With r2SCAN, we obtain for CdN2Sn (I-42d, tetragonal) a lowest zone-center optical phonon frequency (negative if imaginary) of 103.4 cm⁻¹.
Calculations on ClCsF6 (R-3m, rhombohedral) (-1% uniaxial deformation along [11-20]) with PBEsol yield a lowest zone-center optical phonon frequency (negative if imaginary) of 34.56 cm⁻¹, a mean electronic dielectric constant ε_∞ of 2.333 and a n_∞ (orientational average) of 1.528.
Calculations on Ta4Ti (R-3m, rhombohedral) ((0001) plane strained biaxially by -3.6%, remaining dimensions unchanged) with PBEsol yield a lowest zone-center optical phonon frequency (negative if imaginary) of 109.9 cm⁻¹.
With HSE06, we obtain for BeCdS4Zn2 (I-42m, tetragonal) a lowest zone-center optical phonon frequency (negative if imaginary) of 83.82 cm⁻¹.
Calculations on InAl4Sb5 (I-4m2) (-0.8% biaxial strain in the (001) plane) with r2SCAN yield a lowest zone-center optical phonon frequency (negative if imaginary) of 42.45 cm⁻¹, a mean electronic dielectric constant ε_∞ of 10.86 and a n_∞ (orientational average) of 3.295.
With MACE-MPA-0 (machine-learned potential), we obtain for ZrPd3B (Pm-3m) a lowest zone-center optical phonon frequency (negative if imaginary) of -52.33 cm⁻¹.
Calculations on Al3CuFe2 (P4/mmm, tetragonal) (+1.5% uniaxial deformation along [110]) with PET-OMat-S (machine-learned potential) yield a lowest zone-center optical phonon frequency (negative if imaginary) of 136.1 cm⁻¹.
With PBEsol, we obtain for Ag2O6TeZn2 (C2/m, monoclinic) (external pressure of 16 GPa) a lowest zone-center optical phonon frequency (negative if imaginary) of 24.98 cm⁻¹.
With r2SCAN, we obtain for SnSiO4 (I-4) (at 7.5 GPa) a lowest zone-center optical phonon frequency (negative if imaginary) of 124.4 cm⁻¹, a direction-averaged lattice contribution to the thermal conductivity at 300 K of 4.030 W/m·K, a κ_L perpendicular to c at 300 K of 3.570 W/m·K, a lattice thermal conductivity κ_L along c at 300 K of 4.951 W/m·K and an average lattice thermal conductivity of the isotopically pure crystal at 300 K of 4.057 W/m·K.
Calculations on GePRu2Sc (I4mm, tetragonal) with r2SCAN yield a lowest zone-center optical phonon frequency (negative if imaginary) of 131.9 cm⁻¹.
Calculations on ordered In0.75Ga0.25Sb0.25As0.75 (Amm2, orthorhombic) with SevenNet-0 (machine-learned potential) yield a lowest zone-center optical phonon frequency (negative if imaginary) of 46.67 cm⁻¹.
With PET-OMat-S+D3(BJ) (machine-learned potential), we obtain for Bi2Ca2Sr (P-3m1, trigonal) a lowest zone-center optical phonon frequency (negative if imaginary) of 56.78 cm⁻¹, a direction-averaged lattice contribution to the thermal conductivity at 300 K of 2.543 W/m·K, a κ_L perpendicular to c at 300 K of 2.485 W/m·K, a lattice thermal conductivity κ_L along c at 300 K of 2.659 W/m·K and an average lattice thermal conductivity of the isotopically pure crystal at 300 K of 2.550 W/m·K.
With LDA, we obtain for ordered Zr0.5Ti0.5Te2 (P2/m, monoclinic) ((100)-plane biaxial strain: -1.2%) a lowest zone-center optical phonon frequency (negative if imaginary) of 85.83 cm⁻¹.
Calculations on wurtzite InN (P63mc, hexagonal) (shear strain of +4.5% between the [1-100] and [0001] directions) with vdW-DF3-opt1 yield a lowest zone-center optical phonon frequency (negative if imaginary) of 82.48 cm⁻¹.
Calculations on SnTi2 (P63/mmc, hexagonal) (external pressure of 12 GPa) with HSE12 yield a lowest zone-center optical phonon frequency (negative if imaginary) of 92.53 cm⁻¹.
Calculations on Al2S2Se (Imm2, orthorhombic) with MACE-MPA-0+D3(BJ) (machine-learned potential) yield a lowest zone-center optical phonon frequency (negative if imaginary) of 59.68 cm⁻¹.
Calculations on Cr3Sb8W (P422, tetragonal) ((110)-plane biaxial strain: -3.6%) with PET-OMat-S (machine-learned potential) yield a lowest zone-center optical phonon frequency (negative if imaginary) of 33.78 cm⁻¹.
Calculations on CGe4Sn3 (P3m1, trigonal) (under uniaxial strain of +2% in the [0001] direction, other dimensions fixed) with PBEsol yield a lowest zone-center optical phonon frequency (negative if imaginary) of 35.27 cm⁻¹.
Calculations on MgNOY (Pmc21, orthorhombic) with MACE-MPA-0 (machine-learned potential) yield a lowest zone-center optical phonon frequency (negative if imaginary) of 89.42 cm⁻¹.
With PBEsol, we obtain for Ag2GeMgSe4 (I-4, tetragonal) a lowest zone-center optical phonon frequency (negative if imaginary) of 19.08 cm⁻¹.
With PBEsol, we obtain for BiLa2O2PPd2 (P4mm, tetragonal) a lowest zone-center optical phonon frequency (negative if imaginary) of 45.68 cm⁻¹.
Calculations on O4TeZn (P2/c, monoclinic) ((010)-plane biaxial strain: +3.6%) with MACE-MPA-0 (machine-learned potential) yield a lowest zone-center optical phonon frequency (negative if imaginary) of 86.42 cm⁻¹.
With PET-MAD-S 1.6 (machine-learned potential), we obtain for CuIK2 (Cmcm, orthorhombic) a lowest zone-center optical phonon frequency (negative if imaginary) of 21.96 cm⁻¹.
Calculations on Mg3Ti2 (R-3m, rhombohedral) with SevenNet-l3i5 (machine-learned potential) yield a lowest zone-center optical phonon frequency (negative if imaginary) of 56.76 cm⁻¹.